Simulation summary

Crystal, Symmetry, System, Functional, Remark, Calculated Eg [eV], experimental value
intermetallic URh2Ga2, "Fmmm, #69", -, DFT (LDA), -, 0.00, -
intermetallic RhSn2, "Pnma, #62", -, DFT (LDA), -, 0.00, "RhSn2 (C16, I4/mcm): band gap = 0 eV (a metal, no gap)"
CsRbK2Ca4Bi4, I4mm, -, PBEsol+D3(BJ), -, 0.82, -
BiLuC3N6, "R3, #146", (0001)-plane biaxial strain: +1%, DFT-HSE06, -, 3.97, -
BeCd3SeTe3, Amm2, -, LAK, -, 1.61, -
Mg3TaO4, Cmmm, on the lattice of Mg3VO4, DFT-HSE06, "doubtful: a missing or small moment may come from starting with too little spin, or none", 0.00, -
PbCrF4, C2/m, -, LAK, -, 2.07, -
Cs3SO4H, "P-43m, #215", +2% axial strain along [111] at fixed cross-section, DFT (LDA), -, 2.47, -
intermetallic TaRuFeIn, "F-43m, #216", -, AM05, -, 0.00, -
intermetallic Ca8Pt, "Fm-3m, #225", -, DFT-r2SCAN, -, 0.00, -
In2B2As3P, "Fmm2, #42", -, DFT-PBEsol, -, 0.00, -
intermetallic HfRh, "P4/mmm, #123", constrained to the TaRh lattice, DFT-PBEsol, -, 0.00, "unstrained HfRh (phase not stated): band gap = 0 eV (a metal, no gap)"
intermetallic Ta4Co7Ag, "R-3m, #166", "ε_[1-100] = -2%, uniaxial", DFT-HSE06, -, 0.00, -
Mn5SeTe4, "I-4m2, #119", antiferromagnetic order between adjacent (110) planes, DFT-PBEsol, -, 0.98, -
C3H7PO2, "P-1, #2", under 2 GPa pressure, AK13, -, 4.50, -
ScCsH2P2O8, "P21/c, #14", +4.5% axial strain along [100] at fixed cross-section, HSEsol+SOC, -, 6.72, -
thallium gold sulfide (TlAuS2), "Cmcm, #63", -, TASK, -, 0.98, -
intermetallic Mg4Sc5Ni, "P4/mmm, #123", -, DFT-HSE06, -, 0.00, -
AsNS2F6, "C2/m, #12", under 8 GPa pressure, N12-SX, -, 2.69, -
stannite-type InMn2CuSe4, "I-42m, #121", "ε_[110] = -0.5%, uniaxial", DFT-r2SCAN, -, 1.19, -
Au2BaSiSe4, "I222, #23", -, DFT-HSE06, -, 1.65, -
hexagonal GST-147, "P-3m1, #164", "[0001], [1-100] shear strain component = +3%", SCAN0, doubtful, 1.08, "GeSb4Te7 (amorphous): optical gap = 0.5 eV (film, optical transmission)"
ZnLi2GeSe4, "Pmn21, #31", -, DFT-HSE06, -, 2.42, "ZnLi2GeSe4 (monoclinic, Pc): band gap = 1.86 eV"
MgLa2SiO6, R-3, "-3.6% biaxial strain in the (0001) plane, other dimensions held", vdW-DF3-opt1, -, 3.76, -